Compound; Symmetry; Theory; Result
KSrMnBr5; C2/c; r2SCAN+U+rVV10; "electron density of states mass 0.24 m_e; effective density of conduction states at 300 K 2.9e+18 per cm³; distance to the next conduction band of its spin 1.26 eV; distance to the conduction bottom of the other spin 0.32 eV; hole mass 3.0 m_e; hole density of states mass 1.9 m_e"
Cr4MgMnSe8; F-43m, No. 216; HSE06; computed least direct gap 1.91 eV